First-principles data

Mg4TaNbN6 (space group Cm, #8), biaxially strained by +1.6% in the (100) plane by r²SCAN -> maximum first-shell bond length around magnesium 2.163 Å, strain along the (100) plane normal -1.408 %
PtPbBiO6 (space group P312, #149) by HSE03 -> minimum optical phonon frequency ω_min at the Γ point (imaginary modes negative) 83.61 cm^-1
ScAl4P3Se3 (space group Pmm2, #25) by MACE-MPA-0 (machine-learned potential) -> minimum optical phonon frequency ω_min at the Γ point (imaginary modes negative) 38.64 cm^-1
Ba4CaSe5 (space group R-3m, #166) by r²SCAN -> formation energy per atom -2.35 eV per atom
HfTaPdSb3 (space group I212121) by PBEsol -> density of states within about 0.4 eV of the Fermi energy 0.578 states/eV per atom, highest Γ-point phonon frequency of the simulation cell 206.5 cm^-1
spinel Ni2GeO4, at 12 GPa by HSE06 -> atomic volume 9.5 A^3/atom
CaAl2Si2-type BaMg2As2 by DD-RSH-CAM -> computed bandgap 1.71 eV
Hf2VSSe5 (space group P3m1, #156) by r2SCAN+rVV10 -> atomic volume 23.2 A^3/atom
HfTiC2 (space group Pmmn, #59) by PBEsol+DMFT -> largest local d moment surviving at long times in the paramagnet 0.000 μB, max. d-shell μ_inst 1.475 μB, quasiparticle mass enhancement factor m*/m_b 1.022
RbBaHgBi (space group F-43m, #216) by PET-MAD-S 1.6 (machine-learned potential) -> atomic volume 39.5 A^3/atom
CaPd2As3P (space group Imm2) by PET-MAD-S 1.6 (machine-learned potential) (remark: doubtful: the cell and its end members may not have kept one structure) -> ΔE_mix vs. I4/mmm CaPd2P4 and I4/mmm CaPd2As4 12.95 meV atom⁻¹
MgTa2C (space group R-3m, #166) by HSEsol -> computed bandgap 0.00 eV